Calculated properties

We ran HSE06+D3(BJ) on SiSe<sub>2</sub>F<sub>5</sub> (#12) and found that its mean density of states in a window of roughly ±0.2 eV centred on E<sub>F</sub> is 0.083 states/eV per atom.
When SbOF (#4) is calculated with r2SCAN50, the theoretical bandgap energy is 6.78 eV.
When Sr<sub>2</sub>Y<sub>2</sub>CuAgSe<sub>6</sub> (#38) is calculated with r²SCAN, the V/N is 25.2 Å3/atom.
We ran r²SCAN on Y2PtAl (Amm2) and found that its V/N is 23.7 Å3/atom.
We ran HSE06 on ordered Si<sub>0.25</sub>Ge<sub>0.75</sub> (#122) and found that its theoretical smallest valence-to-conduction band gap at the same k-point is 1.218 eV.
We ran r²SCAN on Ca<sub>6</sub>Mg<sub>2</sub>Cu<sub>3</sub>Ag (#107) and found that its heat of formation is -0.06 eV atom⁻¹.
When LaInO (#129) is calculated with r²SCAN, the lattice parameter along the a axis is 4.093 angstrom, the length of lattice vector c is 8.572 angstrom, the ρ is 6.238 g/cm^3 and the nearest-neighbor distance averaged over all atoms is 2.636 angstrom.
When HfTeSe (#12) (P = 6 GPa) is calculated with rVV10, the V/N is 25.2 Å3/atom.
We ran LDA on YAg<sub>2</sub>In<sub>4</sub> (#123) and found that its mean density of states in a window of roughly ±0.2 eV centred on E<sub>F</sub> is 0.375 states/eV per atom.
We ran HISS+SOC on ordered Sr<sub>0.5</sub>Ca<sub>0.5</sub>I<sub>2</sub> (#10) (biaxially strained by +2% in the (100) plane) and found that its theoretical bandgap energy is 4.77 eV.
We ran WC on B1 PbTe (under uniaxial strain of +2.25% in the [110] direction) and found that its ΔE vs. the undeformed cell is 2.502 meV/atom and its σ (uniaxial, tension positive) is 1.061 GPa.
When Na<sub>2</sub>CdI<sub>4</sub> (#65) is calculated with r2SCAN+D4, the static k value is 7.4.
When SrAg<sub>2</sub>S<sub>2</sub> (#139) is calculated with HSE06, the theoretical smallest valence-to-conduction band gap at the same k-point is 1.692 eV.
We ran PBEsol on ordered Zn<sub>0.5</sub>Cd<sub>0.5</sub>Se (#123) (remark: without LO-TO splitting) and found that its maximum zone-center phonon frequency (no LO-TO splitting) is 182 cm-1.
We ran PBEsol+DMFT on Rb<sub>2</sub>VCl<sub>3</sub>F (#71) (under uniaxial strain of +0.8% in the [001] direction) (remark: not the ground state) and found that its largest persistent d-electron local moment in the paramagnet is 2.970 μ_B and its largest equal-time local magnetic moment of any d shell is 3.021 μ_B.
We ran r2SCAN+D3(BJ) on BeZn<sub>2</sub>CdSeTe<sub>3</sub> (#6) (P = 8 GPa) and found that its V/N is 23.7 Å3/atom.
We ran OFR2 on Ti<sub>5</sub>C<sub>2</sub>N<sub>3</sub> (#187) and found that its heat of formation is -1.10 eV atom⁻¹.
When LaNbO4 (I41/a) (+1.6% biaxial strain in the (001) plane, other dimensions held) is calculated with WC, the ΔE vs. the undeformed cell is 6.784 meV/atom and the mean in-plane stress σ<sub>∥</sub> (positive = tensile) is 4.703 GPa.
When Cd<sub>2</sub>MnS<sub>3</sub> (#186) is calculated with PBEsol (remark: not the ground state), the CBM effective mass is 0.09 m_e.
When TiNb<sub>3</sub> (#129) is calculated with HSE06, the theoretical bandgap energy is 0.00 eV.
When Ti2Pt2PbSi (R3m) is calculated with PBE0, the theoretical smallest valence-to-conduction band gap at the same k-point is 2.147 eV.
We ran PBEsol on HSE06 bands with spin–orbit coupling on YGaN<sub>2</sub> (#115) (under uniaxial strain of -0.5% in the [100] direction) and found that its isotropically averaged hole mobility (T = 300 K) is 43.83 cm2/V·s, its μ<sub>h</sub> along the stress axis at 300 K is 31.67 cm2/V·s and its average hole mobility perpendicular to the stress at 300 K is 49.90 cm2/V·s.
When Sc<sub>6</sub>CuAuIn<sub>4</sub> (#139) (+3% biaxial strain in (001), no Poisson relaxation) is calculated with r2SCAN+D3(BJ)-ATM, the mean density of states in a window of roughly ±0.4 eV centred on E<sub>F</sub> is 0.727 states/eV per atom, the ΔE vs. the undeformed cell is 18.62 meV/atom and the mean in-plane stress σ<sub>∥</sub> (positive = tensile) is 4.570 GPa.
When Sn<sub>3</sub>Si<sub>5</sub>GeC<sub>3</sub> (#8) (biaxially strained by +1.5% in the (001) plane) is calculated with HISS+SOC, the theoretical bandgap energy is 0.59 eV.